DFT results

[r²SCAN] YSb5O12 in R-3m: isochoric specific heat at 298 K = 0.381 J/(g K)
[r2SCAN+U+rVV10] K2Co(CO3)2·4H2O in P21/c: isochoric specific heat at 298 K = 0.908 J/(g K)
[r2SCAN+rVV10] Bi2Hg3S2Cl8 in C2/m: isochoric specific heat at 298 K = 0.260 J/(g K)
[r2SCAN+rVV10] SrSeO3 in P2_1/c: isochoric specific heat at 298 K = 0.459 J/(g K)